Calculated properties

| Crystal | Symmetry | System | Theory | Remark | Result |
|---|---|---|---|---|---|
| L12 AuCu3 | Pm-3m | (111) surface, 4.4 Å film | EAM (force field) | - | specific surface energy 1.3 J/m^2 |
| ordered Cd0.25Hg0.75Te | P-43m | neutral Te vacancy (V_{Te}), 32-atom cell | r2SCAN | - | average outward breathing displacement of the defect's nearest neighbours -0.453 Å; largest displacement magnitude among host-lattice atoms 0.880 Å |
| GaSe | - | Si on the Ga site (Si_{Ga}) in a sheet, under +2% of biaxial strain in its plane, 1 in 18 | PBE | doubtful | electron work function 3.8 eV |
| In3Te2S | - | isolated sheet | PBE | doubtful | E_vac − E_CBM 4.3 eV |
| La4Ti3O12 | R-3 | neutral H in an interstitial position (H_{i}), 38-atom cell, from the pure elements | PBE | - | defect formation enthalpy ΔH_f 1.1 eV |
| CdSnPBi | R3m | In on the Sn site (In_{Sn}), 1 in 7 | PBE | - | unit cell dimension a 4.459 Å; cell parameter along the c axis 22.54 Å; mean dopant–nearest-neighbour distance 2.517 Å; ΔV_atom/V_atom -0.459 % |
| ZrSe3 | P2_1/m | isolated sheet, 2 layers | r2SCAN+rVV10 | - | E_vac − E_CBM 5.4 eV |
| NiPd3 | Pm-3m | - | PBEsol | - | net spin moment 0.3 Bohr magnetons per atom |